DFT results

gallium nitride, interstitial Au atom (Au_i), charge 0, spin 1/2, about C1 symmetry, nucleus: Ga with 4 N at 1.93 to 1.95 Å, 4.92 Å from the atom with the most spin; PBEsol on HSE06 geometries (remark: the isotropic part lacks core polarization); A_iso(⁶⁹Ga) 103 MHz; dipolar hyperfine coupling T(⁶⁹Ga) (A∥ = A_iso + 2T) 3.86 MHz
beta-gallium oxide in C2/m, monoclinic, C-Mg pair (CO–MgGa), charge 0, spin 1/2, on the O site with 3 Ga at a mean 1.91 Å and the Ga site with 6 O at a mean 2.00 Å, about C1 symmetry, nucleus: Ga with 6 O at 1.89 to 2.09 Å, 4.47 Å from the atom with the most spin; DD-PBE0 on HSE06 geometries (remark: the isotropic part lacks core polarization); A_iso(⁶⁹Ga) 17.5 MHz; dipolar hyperfine coupling T(⁶⁹Ga) (A∥ = A_iso + 2T) 1.17 MHz
zinc-blende GaP in F-43m, Ti on Ga's site, charge 0, spin 1/2, about D2 symmetry, nucleus: Ga with 4 P at 2.36 Å, 3.87 Å from the atom with the most spin, mean of 4 alike; DD-PBE0 on HSE06 geometries (remark: the isotropic part lacks core polarization); A_iso(⁶⁹Ga) 67.4 MHz; dipolar hyperfine coupling T(⁶⁹Ga) (A∥ = A_iso + 2T) 1.94 MHz
zinc-blende GaAs in F-43m, Mg on Ga's site next to interstitial H, charge -1, spin 1/2, about Cs symmetry, nucleus: Ga with 4 As at 2.44 to 2.46 Å, 7.95 Å from the atom with the most spin; DD-PBE0 on HSE06 geometries (remark: this charge is never the stable one; not fully relaxed; the isotropic part lacks core polarization); A_iso(⁶⁹Ga) 188 MHz; dipolar hyperfine coupling T(⁶⁹Ga) (A∥ = A_iso + 2T) 5.28 MHz